{"compound": "gas-phase ion-pair formation e⁻ + SbPhCl2 → SbPhCl⁺ + Cl⁻ + e⁻", "method": "B2GP-PLYP-D3(BJ)//ωB97X-D3(BJ)", "remark": "not checked against measurements", "thermodynamic threshold energy at 0 K [eV]": 7.16}
{"compound": "gas-phase dissociative electron attachment e⁻ + SiCl2(OiPr) → SiCl2 + OiPr⁻", "method": "r2SCAN-D4//ωB97X-D3(BJ)", "remark": "not checked against measurements", "thermodynamic threshold energy at 0 K [eV]": 1.55}